Simulation summary

Compound & Case & Method & Remark & Co 2p3/2 core-level binding energy relative to E_F (calibrated against one experimental peak) [eV] \\
\hline
bare Co(0001) & surface Co atom (bonded to 9 Co, and to Sn of the adsorbate; level with the adsorbate-free surface's top heavy atom; one of 2 alike) beside reacted SnCl4 (split into Sn (on Co) and 4 × Cl (on Co)), coverage 1.19 per nm² & RPBE ΔSCF on r²SCAN+rVV10 geometries & its lab check passed, but had no case like this; its calibration, in a metal, may not carry over; other products may be lower; about the mean of a spin-split line & 778.17 \\